{"compound": "Al5 Ir1", "space_group": "Pmmm, orthorhombic", "system": "(010) biaxial strain, ε = +0.8%", "method": "PET-OMAD-S (machine-learned potential)", "remark": "without LO-TO splitting", "top optical phonon [cm-1]": 394}
{"compound": "Mo1 Ru4 Y3", "space_group": "P4/mmm, tetragonal", "method": "PET-OMat-S (machine-learned potential)", "remark": "without LO-TO splitting", "top optical phonon [cm-1]": 223}